CsHSe (P-1) by hybrid DFT (HSE06) → theoretical maximum bandgap in the neighbourhood of the Fermi energy 3.771 eV, theoretical occupied-unoccupied gap 3.771 eV
MgY2Au (P4/mmm), (110) surface, 7.8 Å film by HISS+SOC → near-Fermi-level density of states (DOS, window half-width ≈ 0.2 eV) 0.727 states/eV per atom
TiMo (Pmmn), (010) surface, 4.4 Å film by DFT (r2SCAN) → near-Fermi-level density of states (DOS, window half-width ≈ 0.2 eV) 1.139 states/eV per atom
Cs2PdH2 (I4/mmm), neutral Cs vacancy, 25-atom cell by DFT (PBEsol) → theoretical maximum bandgap in the neighbourhood of the Fermi energy 1.439 eV, theoretical occupied-unoccupied gap 0.000 eV
MgPd4Sn2 (R-3m), Ni substituting for Pd (5-fold site), 1 in 16 by hybrid DFT (HSE06) → near-Fermi-level density of states (DOS, window half-width ≈ 0.4 eV) 0.383 states/eV per atom
MoNb7 (P4/mmm), neutral niobium vacancy (VNb) (site 2 of 4), 32-atom cell, Nb-rich growth conditions by PET-OMAD-S (machine-learned potential) → formation energy 2.67 eV
AuIn4Rh5 (P4/mmm), neutral rhodium on the gold site (RhAu), 40-atom cell, chemical potentials of the pure elements by N12 (remark: doubtful: it includes the strain energy of another functional's geometry) → formation energy 0.83 eV
β-zirconium monosilicide (Cmcm), aluminum at the silicon position (AlSi), 1/12 substitution by r2SCAN-L (remark: doubtful: it includes the strain energy of another functional's geometry) → ΔE_sub 0.44 eV
AgPS4Zn(1 0 0) (I-4), 11.3 Å thick film by hybrid DFT (HSE06) → valence band maximum below the vacuum level 6.81 eV
Bi2O6ScY (P1) by AM05 (remark: doubtful: it includes the strain energy of another functional's geometry) → enthalpy of mixing ΔH_mix from the R-3 end members Y3ScO6 and Bi3ScO6 10.29 meV atom⁻¹
N3Nb2Ta (P-3m1), neutral tantalum vacancy (VTa), cell size N_atoms = 48 by DFT (r2SCAN) → average outward displacement of the defect's nearest neighbors 0.037 angstrom, maximum change in position of a host atom 0.093 angstrom
N2NbY(11-20) (P63/mmc), 7.9 Å thick film by MS1 (remark: doubtful: it includes the strain energy of another functional's geometry) → surface energy per unit area 2.30 J/m2
Co10NiPtAl4 (Imm2) by SevenNet-l3i5 (machine-learned potential) → arithmetic mean of the Voigt and Reuss shear moduli 45.54 GPa, polycrystalline Young's modulus (Hill) 126.6 GPa, highest phonon frequency at q = 0 for the cell used in the calculation 336.2 1/cm, enthalpy of mixing ΔH_mix from the Amm2 end members Co5NiAl2 and Co5PtAl2 3.496 meV atom⁻¹, VRH Poisson's ratio 0.390, polycrystalline longitudinal sound velocity 5.475 km s⁻¹
Ga3Al3As2Sb4 (Pmm2), neutral Ga-on-Sb antisite (site 1 of 3), 24-atom cell, from the pure elements by r2SCAN+SOC (remark: doubtful: it includes the strain energy of another functional's geometry) → formation energy 1.71 eV
hexagonal potassium bismuthide(0001) (P63/mmc), 10.9 Å thick film by hybrid DFT (HSE06) → mean NN distance 3.625 angstrom, distance between the top and bottom atomic planes of the slab 9.062 angstrom, closest atom–atom distance 3.575 angstrom
Au5Mg3PdZn3 (Imm2) by DFT (PBEsol) → average volume per atom 15.9 A^3/atom
As2Ga3InN2(11-20) (P3m1), 5.4 Å thick film by TM (remark: doubtful: it includes the strain energy of another functional's geometry) → surface energy per unit area 0.33 J/m2
NdAlH6 (R-3m), (11-20) surface, 6.3 Å film by DFT (PBEsol) → distance between the top and bottom atomic planes of the slab 5.505 angstrom, closest atom–atom distance 1.702 angstrom
Al4CoIr2(0001) (R-3m), 13.3 Å thick film by hybrid DFT (HSE06) (remark: doubtful: it includes the strain energy of another functional's geometry) → surface energy per unit area 1.62 J/m2
GaMgRh (P31m), neutral rhodium vacancy (VRh) (next to 6 Ga and 3 Mg), cell size N_atoms = 27 by OFR2 → near-Fermi-level density of states (DOS, window half-width ≈ 0.4 eV) 0.393 states/eV per atom
BaCaPb (P4/nmm), (101) surface, 8.9 Å film by TASK → valence band maximum below the vacuum level 3.41 eV
Cu2SeSnTe2 (Cmc21) by PET-OMAD-S (machine-learned potential) → ΔEf -0.13 eV/atom
CoNiZr4(1 0 0) (I422), 12.7 Å thick film by DFT (LDA) → theoretical bandgap 0.00 eV
HfSiTi(0 1 0) (Pnma), 9.1 Å thick film by r2SCAN+SOC (remark: doubtful: it includes the strain energy of another functional's geometry) → surface energy per unit area 2.29 J/m2